DFT results

bare Cu2O (111) substrate, C atom (in C5HF6O2; bonded to H and 2 C) of reacted hexafluoroacetylacetone (enol) (split into C5HF6O2 (on Cu) and H (on O)), θ = 0.81 nm⁻²
functional: r²SCAN+rVV10
remark: another termination may be more stable; the surface is metastable, as it has a lower form; includes a rearrangement of the slab; other products may be lower
bonded C–H distance: 1.08 angstrom
C–C bond length: 1.40 angstrom
z − z(top heavy atom of the adsorbate-free surface): 2.5 angstrom

amorphous Ta2O5 with a surface OH density of 4.7 nm⁻², C atom (bonded to H and 2 C; one of 3 alike) of intact adsorbed pyridine, θ = 0.79 nm⁻²
functional: r²SCAN+rVV10
remark: one small patch, and a learned potential made the glass; the surface is metastable, as it has a lower form
bonded C–H distance: 1.08 angstrom
C–C bond length: 1.39 angstrom
z − z(top heavy atom of the adsorbate-free surface): -0.3 angstrom

bare Si0.5Ge0.5(100), with buckled dimers (p(2×2)), C atom (in CH3; bonded to 3 H, and to Si of the surface) of reacted AlMe2Cl (split into CH3AlCl (on Ge and Si) and CH3 (on Si)), coverage 0.82 per nm²
functional: r²SCAN+rVV10
remark: one random arrangement of the alloy; other products may be lower
bonded C–H distance: 1.09 angstrom
C(adsorbate)-Si(surface) bond distance: 1.88 angstrom
z − z(top heavy atom of the adsorbate-free surface): 1.3 angstrom

α-Al2O3(1-102) after hydroxylation, with 4.1 OH/nm² in terminal and 4.1 OH/nm² in bridging positions, C atom (bonded to 2 H, O and C) of intact adsorbed EtOH, θ = 0.82 nm⁻²
functional: r²SCAN+rVV10
bonded C–H distance: 1.09 angstrom
bonded C–O distance: 1.46 angstrom
C–C bond length: 1.51 angstrom
z − z(top heavy atom of the adsorbate-free surface): 1.2 angstrom

bare anatase-phase TiO2 (101) substrate, C atom (bonded to 3 H and C) of intact adsorbed EtCOOH, θ = 0.86 nm⁻²
functional: r²SCAN+rVV10
bonded C–H distance: 1.09 angstrom
C–C bond length: 1.53 angstrom
z − z(top heavy atom of the adsorbate-free surface): 2.4 angstrom

Mo(110) (clean surface), C atom (bonded to 3 H and Al) of intact adsorbed AlHMe2, θ = 0.89 nm⁻²
functional: r²SCAN+rVV10
remark: partly dissociated, with a bond stretched by over 18%; at best metastable, as a reacted form is lower
bonded C–H distance: 1.09 angstrom
bonded C–Al distance: 1.95 angstrom
z − z(top heavy atom of the adsorbate-free surface): 4.0 angstrom

germanium (100) surface (2×1) whose dimers each carry one hydrogen atom and one SH group, with all the groups on the same side of the row, C atom (in C2H6In; bonded to 3 H and In; one of 2 alike) of the adsorbed product of the step S-H* + InMe3 → S-InMe2* + CH4, θ = 0.78 nm⁻²
functional: r²SCAN+rVV10
remark: the product may have lower forms
bonded C–H distance: 1.09 angstrom
bonded C–In distance: 2.16 angstrom
z − z(top heavy atom of the adsorbate-free surface): 2.9 angstrom

Rh(111) (clean surface), C atom (bonded to 3 H and S) of intact adsorbed MeSH, θ = 1.01 nm⁻²
functional: r²SCAN+rVV10
remark: at best metastable, as a reacted form is lower
bonded C–H distance: 1.09 angstrom
bonded C–S distance: 1.82 angstrom
z − z(top heavy atom of the adsorbate-free surface): 3.2 angstrom

hydroxylated rutile SnO2(110), with 4.7 terminal OH and 4.7 bridging OH per nm², C atom (in C2H8NOSn; bonded to 3 H and N; one of 2 alike) of the adsorbed product of the step (O)2Sn(NMe2)2* + H2O → (O)2Sn(NMe2)(OH)* + HNMe2 (earlier: Sn(NMe2)4 binds at O-H and loses NMe2 as HNMe2, then the grafted group loses NMe2 as HNMe2 to another O-H), coverage 0.78 per nm²
functional: r²SCAN+rVV10
remark: one NMe2 had taken a further hydrogen beforehand, which the equation doesn't show; the product may have lower forms
bonded C–H distance: 1.09 angstrom
bonded C–N distance: 1.48 angstrom
z − z(top heavy atom of the adsorbate-free surface): 2.0 angstrom

hydroxylated monoclinic HfO2(-111), with 2.3 terminal OH and 2.3 bridging OH per nm², C atom (bonded to 3 H and C; one of 8 alike) of intact adsorbed Ti(OiPr)4, coverage 0.57 per nm²
functional: r²SCAN+rVV10
bonded C–H distance: 1.09 angstrom
C–C bond length: 1.52 angstrom
z − z(top heavy atom of the adsorbate-free surface): 2.7 angstrom

Si(100)-(2×1), with one OH and one H on each dimer, and every OH on the same side of the row, C atom (in a molecule with no bond to the surface; bonded to H and 2 N; C-N 1.32 to 1.34 Å) of intact adsorbed 1,2,4-triazole, coverage 0.85 per nm²
functional: r²SCAN+rVV10
remark: the surface is metastable, as it has a lower form
bonded C–H distance: 1.08 angstrom
z − z(top heavy atom of the adsorbate-free surface): 2.2 angstrom

α-cristobalite SiO2(101) with 4.9 single silanols per nm², C atom (bonded to 3 H and In; one of 2 alike) of intact adsorbed InMe2Cl, coverage 0.61 per nm²
functional: r²SCAN+rVV10
bonded C–H distance: 1.09 angstrom
bonded C–In distance: 2.14 angstrom
z − z(top heavy atom of the adsorbate-free surface): 2.9 angstrom